N(CH3)2-precovered Mo(110) (2.7 N(CH3)2 per nm²) with adsorbed SiH3SiH2, 1.12 nm² cell
functional: rev-vdW-DF2
remark: the layer rearranges into a higher form than its reference, and a lower one may exist; an adsorbate has partly split; an adsorbed state may be short-lived
minimum adsorbate–surface Si–Mo distance: 2.50 Å
minimum adsorbate–surface H–Mo distance: 1.83 Å
length of the longest Si-H bond within the adsorbed species: 1.78 Å
d_Si–Si of the adsorbed species: 2.84 Å

SiCl3 adspecies on the Si termination of Mo3Si(110)
functional: rev-vdW-DF2
minimum adsorbate–surface Si–Mo distance: 2.50 Å
minimum adsorbate–surface Cl–Mo distance: 2.63 Å
length of the longest Cl-Si bond within the adsorbed species: 2.27 Å